When CsMg4Sb2P (P4/mmm) is calculated with r²SCAN+rVV10, the enthalpy of formation is -0.67 eV/atom. We ran G0W0 with spin-orbit coupling on Zn5TeSe4 (I-4m2) and found that its calculated energy band gap is 2.22 eV. We ran HSE06+D3 on tin(II) selenide (Pnma) and found that its magnetization M is 0.00 Bohr magnetons per atom. We ran r²SCAN+U on Y2Cr3O12 (Fddd) and found that its volume is 13.9 Å³ per atom. We ran HSE06 hybrid DFT on Ge5Te6 (R-3m) and found that its magnetization M is 0.00 Bohr magnetons per atom. When the (10-11) surface of YbMg2Bi2 (P-3m1) is calculated with r2SCAN meta-GGA, the surface energy γ is 0.43 J/m^2. We ran r2SCAN meta-GGA on the (203) surface plane of Y4IrTe (Pnma) and found that its surface energy γ is 0.86 J/m^2. When TaWSi4 (P4/mmm) is calculated with r2SCAN meta-GGA, the calculated density is 9.48 g cm⁻³, the formation energy ΔE_cp relative to the most competing phases is 39 meV per atom, the crystal binding energy relative to isolated atoms is 6.11 eV/atom and the DOS at E_F is 0.18 per eV per atom. When Ti2TaMo2 (R-3m) is calculated with r2SCAN meta-GGA, the calculated density is 9.48 g cm⁻³, the formation energy ΔE_cp relative to the most competing phases is -5 meV per atom, the crystal binding energy relative to isolated atoms is 5.85 eV/atom and the DOS at E_F is 1.10 per eV per atom. We ran r2SCAN meta-GGA on Sr2MnSbO6 (I4/m) and found that its calculated energy band gap is 0.43 eV. We ran the Boltzmann equation for a metal (r²SCAN, scaled by Ziman's formula, with PBEsol's spin-orbit correction) on VW3 (Immm) (spin-orbit: if heavy) and found that its Ziman resistivity ρ_e-ph at T = 77 K (r²SCAN plus SOC correction, if any) is 0.56 μΩ-cm. We ran r2SCAN meta-GGA on DyCo2Ge2 (I4/mmm) (remark: 4f moments left out) and found that its magnetization M is 0.00 Bohr magnetons per atom. We ran r²SCAN+U on the (10-14) surface plane of manganese(II) titanate (R3c) (remark: may be polar) and found that its surface energy γ is 1.73 J/m^2. When the (11-21) surface of Ta2Ni3Si (P63/mmc) is calculated with r2SCAN meta-GGA, the surface energy γ is 2.78 J/m^2. When ordered CaZr0.5Ti0.5SiO5 (P-1) is calculated with PBE0, the static relative permittivity is 19.9. We ran r²SCANh on Na3GeTe3 (P21/c) and found that its calculated direct gap E_g^dir is 2.22 eV, its calculated E_g (with SOC) is 2.14 eV, its calculated density is 3.89 g cm⁻³ and its formation energy ΔE_cp relative to the most competing phases is 8 meV per atom. In experiments on Na3GeTe3 (monoclinic), the density is 3.91 g/cm³ (X-ray density). When MnZrO3 (R-3) is calculated with r2SCAN meta-GGA, the calculated density is 5.28 g cm⁻³, the formation energy ΔE_cp relative to the most competing phases is 62 meV per atom and the crystal binding energy relative to isolated atoms is 6.44 eV/atom. When CoF2 (P42/mnm) is calculated with Boltzmann equation in r²SCAN+U, the relative contribution of phonon coherences to the lattice thermal conductivity at 300 K (BTE, r2SCAN+U) is 3.12 % and the r2SCAN+U BTE mode-averaged phonon linewidth normalized by frequency at 300 K is 2.36 %. We ran r²SCANh on olivine-type calcium orthogermanate and found that its calculated energy band gap is 5.24 eV. We ran r²SCAN's bands fitted to HSE06's (with spin-orbit coupling) on Zn2PI (I-42d) and found that its E_g of the adopted band structure in HSE06 with spin-orbit interaction is 2.60 eV. We ran Boltzmann equation in r²SCAN+U on Fe2GeO5 (P-1) (remark: without scattering by spins) and found that its ratio of the largest to the smallest principal lattice thermal conductivity at 300 K in r2SCAN with a Hubbard U correction is 1.38, its lattice thermal conductivity along the least conductive direction at 300 K (r2SCAN+U) is 7.20 W/m·K and its Tr(κ_ph)/3 at 300 K from the phonon Boltzmann equation at the r2SCAN+U level is 8.30 W/m·K. We ran r²SCAN+rVV10 on Lu3InN2 (P63/mmc) and found that its enthalpy of formation is -1.58 eV/atom. When ordered Mg0.75Cd0.25Se (P-43m) is calculated with ensemble Monte Carlo (on r²SCAN's valleys corrected by HSE06), the drop in electron drift velocity from its peak to its value at twice the peak field is 29 %, the electron peak velocity v_peak is 1.78 10⁷ cm/s, the E-field to attain 90% of max. electron velocity is 57 kV/cm, the longitudinal electron mobility (∥ E, Monte Carlo) is 380 cm²/(V s), the electric field at peak electron drift velocity is 73 kV/cm and the mean electron energy ⟨E⟩ (F = 100 kV/cm) is 0.697 eV. We ran Meep, on r²SCAN with the gap of HSE06 on inverse spinel magnesium ferrite (P4122) and found that its polarization extinction ratio (PER) of the wire grid at 248 nm is 21.3 dB and its optical transmission through the wire-grid polarizer (WGP) at 248 nm is 49 %. When Sr2CuF6 (Cmce) is calculated with Boltzmann equation in the hybrid HSE06 (remark: without scattering by spins), the HSE06 Boltzmann-transport lattice thermal conductivity anisotropy (highest/lowest direction) at 300 K is 1.10, the κ_L along the lowest-κ direction at 300 K (HSE06, BTE) is 2.43 W/m·K and the directionally averaged HSE06 κ_L at 300 K is 2.54 W/m·K. When strontium squarate (I4/mcm) is calculated with r²SCAN+rVV10, the enthalpy of formation is -1.29 eV/atom. When AuCu3-type YIn3 (Pm-3m) is calculated with r2SCAN meta-GGA, the ω_log (r2SCAN) is 11.2 meV, the r2SCAN London penetration depth λ_L in the clean limit is 37 nm, the clean-limit coherence length (r2SCAN) is 826 nm and the electron–phonon coupling constant times mean square phonon energy in r2SCAN is 89 meV². When Mg2PtO4 (Imma) is calculated with HSE06 hybrid DFT, the calculated energy band gap is 2.91 eV. When Ag2SnTeS2 (Cmc21) is calculated with r²SCAN+rVV10, harmonic, the frequency of the lowest-lying optic mode at the Brillouin-zone centre (r²SCAN, imaginary taken as negative) is 19 1/cm, the highest q = 0 phonon frequency from the analytic part of the r2SCAN dynamical matrix is 355 1/cm, the lowest cell-doubling phonon frequency (r2SCAN, negative if imaginary) is 8 1/cm, the r2SCAN most negative phonon frequency (0 if no imaginary modes) is 0 1/cm, the highest r2SCAN phonon frequency is 372 1/cm and the r2SCAN phonon frequency averaged over all modes is 142 1/cm. When NaHgIn (Pnma) is calculated with r2SCAN meta-GGA, the enthalpy of formation is -0.26 eV/atom. When LiBeP (P4/nmm) is calculated with HSE06 hybrid DFT, the lattice thermal conductivity along the most conductive direction at 300 K from the Boltzmann transport equation with HSE06 is 11.30 W/m·K. When Gd3SbO3 (C2/m) is calculated with r2SCAN meta-GGA, the calculated density is 7.89 g cm⁻³, the formation energy ΔE_cp relative to the most competing phases is 13 meV per atom and the crystal binding energy relative to isolated atoms is 6.34 eV/atom.